| formula | space group | system | method | result | measured |
|---|---|---|---|---|---|
| zinc-blende ZnS | - | - | DFT (r2SCAN) | pressure shift rate of the highest-frequency vibrational mode 6.2 cm-1/GPa; Grüneisen constant of the highest-frequency vibration 1.78; minimum phonon Gruneisen parameter with a low-frequency cutoff of 50 cm-1 1.78; B 79 GPa | bulk modulus = 77.1 GPa (sphalerite, 298 K, adiabatic, from single-crystal constants) |
| trigonal dysprosium oxysulfide | #164 | absolute temperature 300 K | DFT (r2SCAN) | median free path ℓ of the phonons that carry heat 62 nm; median speed of heat-carrying phonons 2.6 km/s; median phonon lifetime (heat-carrying modes) 23 ps | - |
| monoclinic Hg2PCl2 | #12 | - | r2SCAN+rVV10 | theoretical bandgap energy 1.93 eV | - |
| trigonal Sr3TeS2 | #164 | - | r2SCAN + spin-orbit coupling | intrinsic Seebeck coefficient along the a axis at 900 K -307 μV/K; Seebeck tensor component Scc at 900 K without doping -1108 μV/K | - |